Computed values

Ni₄Pt₃(112̄0) slab (space group R3̄m, no. 166), 5.3 Å film / DFT (r2SCAN) / surface energy 2.12 J/m2
AgCl(112̄0) slab (space group R3m, no. 160), 10.4 Å film / DFT-PBEsol (remark: doubtful: the cells may differ in a second way, such as a distortion that only some of them made, so their differences needn't come from the stated change) / surface energy 0.05 J/m2
Mo₃V₂Nb₄(101̄0) slab (space group P3̄m1, no. 164), 3.9 Å film / DFT-PBEsol / surface energy 2.94 J/m2
ZnCd₂Se₃(101̄0) slab (space group P31m, no. 157), 12.6 Å film / DFT-PBEsol / surface energy 0.30 J/m2
SrPdAgAs2 (space group P4/nmm), (100) surface, 4.4 Å film / PET-OMat-S (machine-learned potential) / surface energy 0.61 J/m2
Pt2NiAg (space group P4/mmm), (110) surface, 7.7 Å film / optPBE-vdW (remark: doubtful: it includes the strain energy of another functional's geometry) / surface energy 1.72 J/m2
In₂Zn₂YLa(112̄0) slab (space group P3̄m1, no. 164), 9.3 Å film / vdW-DF3-opt2 (remark: doubtful: it includes the strain energy of another functional's geometry) / surface energy 1.22 J/m2
Cd3S2Te (space group Imm2), (010) surface, 6.4 Å film / DFT (LDA) (remark: doubtful: it includes the strain energy of another functional's geometry) / surface energy 0.52 J/m2
Cu₃SrGe₂(110) slab (space group C2/m, no. 12), 11.6 Å film / hybrid DFT (HSE06) (remark: doubtful: it includes the strain energy of another functional's geometry) / surface energy 1.03 J/m2
ZnHg₂Cd₂S₅(010) slab (space group Cm, no. 8), 8.1 Å film / optB88-vdW (remark: doubtful: it includes the strain energy of another functional's geometry) / surface energy 0.46 J/m2
NbHf₃CN₂(100) slab (space group I4mm, no. 107), 6.7 Å film / hybrid DFT (HSE06) (remark: doubtful: it includes the strain energy of another functional's geometry) / surface energy 1.66 J/m2
Al₂SiTe(110) slab (space group I4̄2d, no. 122), 6.3 Å film / optB88-vdW (remark: doubtful: it includes the strain energy of another functional's geometry) / surface energy 0.84 J/m2
ZrHf₂N₂(112̄0) slab (space group R3m, no. 160), 8.0 Å film / vdW-DF-cx (remark: doubtful: it includes the strain energy of another functional's geometry) / surface energy 2.74 J/m2
GaRh₅Y₆(001) slab (space group Immm, no. 71), 7.2 Å film / MACE-MPA-0 (machine-learned potential) / surface energy 1.10 J/m2
NiS2 (space group Pnnm), (100) surface, 18.1 Å film / PET-OMat-S (machine-learned potential) / surface energy 0.53 J/m2
SnInHf₄(101) slab (space group P4/mcc, no. 124), 8.6 Å film / r²SCAN+SOC (remark: doubtful: it includes the strain energy of another functional's geometry) / surface energy 1.58 J/m2
FeCoNi3 (space group R3m), (11-20) surface, 6.1 Å film / PET-OMat-S (machine-learned potential) / surface energy 2.40 J/m2
GaMg(112̄0) slab (space group P6̄m2, no. 187), 6.3 Å film / vdW-DF2 (remark: doubtful: it includes the strain energy of another functional's geometry) / surface energy 0.45 J/m2
SnZrScC(112̄0) slab (space group P6₃mc, no. 186), 6.7 Å film / DFT (r2SCAN) / surface energy 1.83 J/m2
AuTi₄C₂Sb(112̄0) slab (space group P6̄m2, no. 187), 4.7 Å film / DFT (r2SCAN) / surface energy 1.91 J/m2
MoAlZrN₃(110) slab (space group I4mm, no. 107), 6.5 Å film / DFT (r2SCAN) / surface energy 1.40 J/m2
BiCa(101̄0) slab (space group P6₃/mmc, no. 194), 8.4 Å film / DFT (r2SCAN) / surface energy 0.52 J/m2
Pd₂AsSe(001) slab (space group P2₁/c, no. 14), 14.2 Å film / DFT-PBEsol / surface energy 0.93 J/m2
HgSnS₂(112̄0) slab (space group P3̄m1, no. 164), 9.1 Å film / DFT-PBEsol / surface energy 0.41 J/m2
Nb3Ru4Cu (space group I4/mmm), (100) surface, 11.0 Å film / DFT-PBEsol / surface energy 2.58 J/m2
CsTlTeSe2 (space group C2/m), (010) surface, 8.1 Å film / r²SCAN+SOC (remark: doubtful: it includes the strain energy of another functional's geometry) / surface energy 0.25 J/m2
Co₂RhMo(112̄0) slab (space group P3m1, no. 156), 6.6 Å film / DFT (LDA) (remark: doubtful: it includes the strain energy of another functional's geometry) / surface energy 3.11 J/m2
CaPtPdIn (space group F-43m), (110) surface, 9.4 Å film / MACE-MPA-0 (machine-learned potential) / surface energy 0.61 J/m2
Cu₂La₂O₅(100) slab (space group Pbam, no. 55), 10.8 Å film / DFT-PBEsol / surface energy 1.55 J/m2
Cs2PdH2 (space group Pnnm), (001) surface, 10.8 Å film / PET-OMat-S+D3(BJ) (machine-learned potential) / surface energy 0.25 J/m2
Al₅Ag₃(110) slab (space group P4/mmm, no. 123), 4.0 Å film / PET-OMat-S (machine-learned potential) / surface energy 0.92 J/m2
TiInF₅(010) slab (space group Imm2, no. 44), 13.4 Å film / HSE12 (remark: doubtful: it includes the strain energy of another functional's geometry) / surface energy 0.08 J/m2